DFT results

Task: estimate the r²SCAN result for Mg7Bi2 (space group P-31m).
Answer: E_f -0.01 eV/atom

Task: estimate the PET-OMAD-S (machine-learned potential) result for hexagonal SrAg2Ga3 (space group P6/mmm).
Answer: E_f -0.30 eV/atom

Task: estimate the GGA-PBEsol result for tetragonal zinc titanium nitride (ZnTiN2) (space group I-42d).
Answer: E_f -0.96 eV/atom

Q: What does BEEF-vdW give for TlSe-type In0.5Ga0.5Se?
A: The E_f is -0.53 eV/atom.

Task: estimate the vdW-DF2 result for monoclinic ScMnTiSi2 (space group C2/m) (remark: doubtful: it includes the strain energy of another functional's geometry).
Answer: E_f -0.40 eV/atom

Q: What does r2SCAN+D3(BJ) give for In3Se4 (space group R-3m)?
A: The E_f is -0.66 eV/atom.

Q: What does r²SCAN give for tetragonal Ag2HgGeS4 (space group I-42m)?
A: The E_f is -0.29 eV/atom.

Task: estimate the r²SCAN result for hexagonal W2MoS6 (space group P-6m2) (remark: doubtful: it includes the strain energy of another functional's geometry).
Answer: E_f -0.95 eV/atom

Q: What does GGA-PBEsol give for orthorhombic CrIr3 (space group Cmcm)?
A: The E_f is -0.23 eV/atom.

Task: estimate the GGA-PBEsol result for tetragonal Mn2Zr2CSn2 (space group I4/mmm).
Answer: E_f -0.40 eV/atom

Task: estimate the MACE-MPA-0 (machine-learned potential) result for rhombohedral CaPbC2O6 (space group R-3).
Answer: E_f -2.01 eV/atom

Task: estimate the r²SCAN result for tetragonal VSnS4 (space group I-4).
Answer: E_f -0.59 eV/atom

Task: estimate the GGA-PBEsol result for rhombohedral CoGaB2O6 (space group R-3) (spins ferromagnetic).
Answer: E_f -1.88 eV/atom

Task: estimate the HSE result for tetragonal ScSnO (space group P4/nmm) (remark: doubtful: it includes the strain energy of another functional's geometry).
Answer: E_f -2.15 eV/atom

Q: What does r²SCAN give for tetragonal ZrCrW (space group P-4m2)?
A: The E_f is 0.05 eV/atom.

Q: What does PET-MAD-S 1.6 (machine-learned potential) give for KRb5Au2Br4 (space group C2/m)?
A: The E_f is -1.46 eV/atom.

Task: estimate the MACE-MPA-0 (machine-learned potential) result for rhombohedral Ba2LuBiO6 (space group R-3).
Answer: E_f -2.61 eV/atom

Q: What does mBEEF give for tetragonal SrLiTeF (space group P4/nmm)?
A: The E_f is -2.52 eV/atom.

Q: What does LAK give for MgMn2Rh3 (space group P4/mmm) (remark: doubtful: it includes the strain energy of another functional's geometry)?
A: The E_f is -0.45 eV/atom.

Task: estimate the r²SCAN result for TiMoTaO6 (space group P-31c).
Answer: E_f -2.79 eV/atom

Task: estimate the TM result for cubic TiIr2Al (space group Fm-3m).
Answer: E_f -0.87 eV/atom

Q: What does BLYP give for trigonal Ge3SeTe2 (space group P3m1) (remark: doubtful: it relaxed to a cell whose proportions differ from the given one's by over 8%)?
A: The E_f is -0.17 eV/atom.

Task: estimate the WC result for orthorhombic Cu2BiScSe4 (space group Amm2).
Answer: E_f -0.52 eV/atom

Task: estimate the GGA-PBEsol result for rhombohedral Au2PSe (space group R-3m).
Answer: E_f 0.08 eV/atom

Task: estimate the r²SCAN result for monoclinic Zr2GaSe4 (space group P2/m).
Answer: E_f -1.27 eV/atom

Q: What does r²SCAN give for orthorhombic IrRh3Pt12 (space group Imm2)?
A: The E_f is 0.27 eV/atom.

Q: What does rev-vdW-DF2 give for monoclinic Cu4Sn2Te5S (space group Cm) (remark: doubtful: it includes the strain energy of another functional's geometry)?
A: The E_f is -0.07 eV/atom.

Task: estimate the HSE result for orthorhombic Ba2ZnBi2 (space group Cmc2_1).
Answer: E_f -0.87 eV/atom

Task: estimate the r²SCAN result for Mn2Ga3 (space group P4/m) (spins ferromagnetic) (remark: doubtful).
Answer: E_f -0.16 eV/atom

Q: What does r²SCAN give for HgZn6Se7 (space group R3m)?
A: The E_f is -0.74 eV/atom.

Q: What does r²SCAN give for orthorhombic Pb2HfZrF12 (space group C222)?
A: The E_f is -3.58 eV/atom.

Q: What does SOGGA give for monoclinic HgSnGePAs (space group Pm)?
A: The E_f is 0.02 eV/atom.